Calculated properties

At the r2SCAN level, CaAgAs [P6<sub>3</sub>/mmc, no. 194] shows a lowest zone-centre optic mode frequency (negative when imaginary) of -27.06 cm^-1.

According to PBEsol, Na<sub>2</sub>O [Pn-3m, no. 224] (on the lattice of Ag2O) has a lowest zone-centre optic mode frequency (negative when imaginary) of -150.6 cm^-1.

According to PBE+D3(BJ), WMoS<sub>2</sub>Se<sub>2</sub> [P-6m2, no. 187] (+3.6% biaxial strain in the (0001) plane, other dimensions held) has a lowest zone-centre optic mode frequency (negative when imaginary) of 26.86 cm^-1.

According to PBE, Li4Cl3Br [Cmmm] (-1% uniaxial strain along [100]) has a lowest zone-centre optic mode frequency (negative when imaginary) of 86.72 cm^-1.